Calculated properties

MS2 run on ZrTi2N3 [Cmmm, orthorhombic] finished: density of states N(E) averaged over approximately EF ± 0.4 eV = 0.393 states/eV per atom
vdW-DF2 run on Ge2Au2Te5 [P3m1, trigonal] finished: density of states N(E) averaged over approximately EF ± 0.4 eV = 0.558 states/eV per atom
rev-vdW-DF2 run on Ta5WN6 [Pmm2, orthorhombic] finished: density of states N(E) averaged over approximately EF ± 0.4 eV = 0.204 states/eV per atom
DFT (PBEsol) run on HfMn3Fe3SiGe5 [P2], -1.6% biaxial strain in the (100) plane finished: density of states N(E) averaged over approximately EF ± 0.4 eV = 0.702 states/eV per atom, spin polarization P close to the Fermi level = -26.82 %, largest on-site spin moment = 1.715 μ_B, strain energy = 8.325 meV per atom, average of the two in-plane principal stresses (tension taken as positive) = -6.637 GPa
DFT-LDA run on CaCdZn10 [P6/mmm, hexagonal] finished: density of states N(E) averaged over approximately EF ± 0.4 eV = 0.318 states/eV per atom
DFT (PBEsol) run on VSi2C3 [P3m1, trigonal], at the lattice parameters of MoSi2C3 (remark: doubtful: the average over energy may be far from the value at the Fermi level itself, and can even change the other way) finished: density of states N(E) averaged over approximately EF ± 0.4 eV = 0.295 states/eV per atom
PBE+D3(BJ) run on ordered LiGaS0.75Se1.25 [P3m1, trigonal], at the lattice parameters of In4Ga4S3Se5 finished: density of states N(E) averaged over approximately EF ± 0.4 eV = 0.299 states/eV per atom
DFT (PBE) run on RuTaO4 [P21/c, monoclinic] (remark: doubtful) finished: density of states N(E) averaged over approximately EF ± 0.4 eV = 0.529 states/eV per atom, spin polarization P close to the Fermi level = -33.34 %
rev-vdW-DF2 run on TiTaNb4N6 [P3m1, trigonal] finished: density of states N(E) averaged over approximately EF ± 0.4 eV = 0.285 states/eV per atom
DFT (PBE) run on TaWS2Se2 [P3m1, trigonal] finished: density of states N(E) averaged over approximately EF ± 0.4 eV = 0.332 states/eV per atom
DFT (PBEsol) run on RuCo2NiSi8 [Pmmm], +1.5% biaxial strain in the (001) plane, other dimensions held finished: density of states N(E) averaged over approximately EF ± 0.4 eV = 0.370 states/eV per atom, average of the two in-plane principal stresses (tension taken as positive) = 5.646 GPa
revTPSS run on Hf2ZrNbO8 [Pmm2, orthorhombic], ε_biax = -0.75% in the (001) plane (remark: doubtful) finished: density of states N(E) averaged over approximately EF ± 0.4 eV = 0.257 states/eV per atom